Simulation summary

With HSE06 (relaxed in HSE06), we obtain for an interstitial O2 molecule in amorphous InGaZnO4 (cooled at 3 K/ps) (at a site beside a void where it rests at charge 0 as a triplet O2 molecule, with O bonded to no metal, and O bonded to no metal) (remark: a learned potential made the glass; not checked against measurements, and a related check on crystals missed; one site in one model) a transition level below conduction band (0/-2) of 0.62 eV, a transition level below conduction band (0/-1) of 0.47 eV and a transition level below conduction band (-1/-2) of 0.78 eV.